| Crystal | Case | Functional | Remark | Standard-state reduction potential referenced to SHE [V] |
|---|---|---|---|---|
| the aqueous half-reaction [RuO4] + H2O + H⁺ + e⁻ ⇌ [RuO3(OH)(H2O)] | - | ωB97M-V/SMD//B3LYP-D4 with no outer waters | this method missed its lab check; the method's mean absolute error on like measurements is 0.49 V | 1.16 |
| aqueous half-reaction [Cu(C3H4N2)2(H2O)4]²⁺ + e⁻ ⇌ [Cu(C3H4N2)2]⁺ + 4 H2O | ligand, in any protonation state: imidazole | r2SCAN-D4/SMD//B3LYP-D4 with no outer waters and a literature proton hydration energy | the same calculation in ωB97M-V/SMD missed its lab check; the method's mean absolute error on like measurements is 0.26 V | 0.59 |
| aqueous half-reaction [Cr(H2O)6]³⁺ + e⁻ ⇌ [Cr(H2O)6]²⁺ | - | r2SCAN-D4/SMD//B3LYP-D4 with no outer waters and a literature proton hydration energy | the same calculation in ωB97M-V/SMD missed its lab check; the method's mean absolute error on like measurements is 0.26 V | -0.11 |
| the aqueous half-reaction [Mn(OH)(H2O)5]²⁺ + e⁻ ⇌ [Mn(OH)(H2O)5]⁺ | - | r2SCAN-D4/SMD//B3LYP-D4 with no outer waters and a literature proton hydration energy | the same calculation in ωB97M-V/SMD missed its lab check; the method's mean absolute error on like measurements is 0.26 V | 0.58 |
| the aqueous half-reaction [Cu(H2O)6]²⁺ + e⁻ ⇌ [Cu(H2O)4]⁺ + 2 H2O | - | PBE0-D3(BJ)/SMD//B3LYP-D4 with no outer waters and a literature proton hydration energy | the same calculation in ωB97M-V/SMD missed its lab check; the method's mean absolute error on like measurements is 0.38 V | 0.55 |
| aqueous half-reaction [MoO(H2O)5]²⁺ + e⁻ ⇌ [Mo(OH)2(H2O)4]⁺ | - | LC-ωPBE-D3(BJ)/SMD//B3LYP-D4 with no outer waters and a literature proton hydration energy | the same calculation in ωB97M-V/SMD missed its lab check; the method's mean absolute error on like measurements is 0.44 V | -0.02 |
| aqueous half-reaction [CeF(H2O)7]³⁺ + e⁻ ⇌ [CeF(H2O)7]²⁺ | - | ωB97M-V/C-PCM//B3LYP-D4 with no outer waters and a literature proton hydration energy | the same calculation in ωB97M-V/SMD missed its lab check | 2.91 |
| the aqueous half-reaction [MoCl3(OH)(H2O)2] + H⁺ + e⁻ ⇌ [MoCl3(H2O)3] | - | ωB97M-V/C-PCM//B3LYP-D4 with no outer waters | the same calculation in ωB97M-V/SMD missed its lab check | 0.55 |
| aqueous half-reaction [CrO2(OH)2] + 2 H2O + 3 H⁺ + 3 e⁻ ⇌ [Cr(OH)3(H2O)3] | - | ωB97M-V/SMD//B3LYP-D4 with no outer waters | this method missed its lab check; the method's mean absolute error on like measurements is 0.49 V | 1.33 |
| the aqueous half-reaction [CrF3(H2O)3] + e⁻ ⇌ [CrF3(H2O)]⁻ + 2 H2O | - | PBE0-D3(BJ)/SMD//B3LYP-D4 with no outer waters and a literature proton hydration energy | the same calculation in ωB97M-V/SMD missed its lab check; the method's mean absolute error on like measurements is 0.38 V; a structure keeps a stray imaginary mode | -0.73 |
| aqueous half-reaction [Te(OH)6] + 2 H⁺ + 2 e⁻ ⇌ [TeO(OH)2(H2O)2] + H2O | - | ωB97M-V/SMD//B3LYP-D4 with 12 explicit outer waters | the method's mean absolute error on like measurements is 0.19 V | 0.92 |
| aqueous half-reaction [Ce(OH)(H2O)7]³⁺ + H⁺ + e⁻ ⇌ [Ce(H2O)8]³⁺ | - | PBE0-D3(BJ)/SMD//B3LYP-D4 with 12 explicit outer waters | the method's mean absolute error on like measurements is 0.19 V | 2.11 |
| the aqueous half-reaction [SnCl3(H2O)3]⁺ + 2 e⁻ ⇌ [SnCl3]⁻ + 3 H2O | - | ωB97M-V/SMD//B3LYP-D4 with 12 explicit outer waters | the method's mean absolute error on like measurements is 0.19 V | 0.04 |
| aqueous half-reaction [MoO2F4]²⁻ + e⁻ ⇌ [MoO2F4]³⁻ | - | ωB97M-V/SMD//B3LYP-D4 with 12 explicit outer waters | the method's mean absolute error on like measurements is 0.19 V | -0.41 |
| aqueous half-reaction [Ce(HO2)2(H2O)5]²⁺ + e⁻ ⇌ [Ce(HO2)2(H2O)5]⁺ | ligand, in any protonation state: peroxide | ωB97M-V/SMD//B3LYP-D4 with no outer waters and a literature proton hydration energy | this method missed its lab check; the method's mean absolute error on like measurements is 0.49 V | 1.24 |
| aqueous half-reaction [VO(OH)(H2O)4]²⁺ + H⁺ + e⁻ ⇌ [VO(H2O)5]²⁺ | - | ωB97M-V/SMD//B3LYP-D4 with 12 explicit outer waters | the method's mean absolute error on like measurements is 0.19 V; a structure keeps a stray imaginary mode | 1.53 |
| the aqueous half-reaction [PtCl(OH)3(H2O)2] + 2 H⁺ + 2 e⁻ ⇌ [PtCl(OH)(H2O)2] + 2 H2O | - | LC-ωPBE-D3(BJ)/SMD//B3LYP-D4 with no outer waters | the same calculation in ωB97M-V/SMD missed its lab check; the method's mean absolute error on like measurements is 0.44 V | 1.14 |
| the aqueous half-reaction [Ru(SO4)(H2O)5]⁺ + e⁻ ⇌ [Ru(SO4)(H2O)5] | ligand, in any protonation state: sulfate | ωB97M-V/C-PCM//B3LYP-D4 with no outer waters and a literature proton hydration energy | the same calculation in ωB97M-V/SMD missed its lab check; a structure keeps a stray imaginary mode | 0.90 |
| aqueous half-reaction [Cu(C2H3O2)2(H2O)3] + e⁻ ⇌ [Cu(C2H3O2)2]⁻ + 3 H2O | ligand, in any protonation state: acetate | ωB97M-V/SMD//B3LYP-D4 with no outer waters and a literature proton hydration energy | this method missed its lab check; the method's mean absolute error on like measurements is 0.49 V | 0.45 |
| coupled transfer of 2 e⁻ and 2 H⁺ to the [SbCl(OH)5]⁻ anion in water to form [SbCl(OH)3]⁻ plus 2 H2O | - | r2SCAN-D4/SMD//B3LYP-D4 with no outer waters | the same calculation in ωB97M-V/SMD missed its lab check; the method's mean absolute error on like measurements is 0.26 V | 0.51 |
| aqueous half-reaction [Sn(OH)2(H2O)4]²⁺ + 2 e⁻ ⇌ [Sn(OH)2(H2O)] + 3 H2O | - | ωB97M-V/C-PCM//B3LYP-D4 with no outer waters and a literature proton hydration energy | the same calculation in ωB97M-V/SMD missed its lab check | 0.76 |
| the aqueous half-reaction [VO(H2O)5]²⁺ + H⁺ + e⁻ ⇌ [V(OH)(H2O)5]²⁺ | - | ωB97M-V/SMD//B3LYP-D4 with no outer waters | this method missed its lab check; the method's mean absolute error on like measurements is 0.49 V | 0.68 |
| the aqueous half-reaction [Ru(OH)(H2O)5]²⁺ + H⁺ + e⁻ ⇌ [Ru(H2O)6]²⁺ | - | ωB97M-V/SMD//B3LYP-D4 with no outer waters | this method missed its lab check; the method's mean absolute error on like measurements is 0.49 V | 0.71 |
| the aqueous half-reaction [Co(NH3)(H2O)5]³⁺ + e⁻ ⇌ [Co(NH3)(H2O)5]²⁺ | - | PBE0-D3(BJ)/SMD//B3LYP-D4 with no outer waters and a literature proton hydration energy | the same calculation in ωB97M-V/SMD missed its lab check; the method's mean absolute error on like measurements is 0.38 V | 2.50 |